When the (11$\bar{2}$0) face of As$_2$TeSe$_2$ (space group R3m) is calculated with r2SCAN+D4, the surface energy γ is 0.41 J m-2.

We ran r²SCAN on the (103) face of LiCd$_2$InTe$_4$ (space group I$\bar{4}$) and found that its surface energy γ is 0.37 J m-2.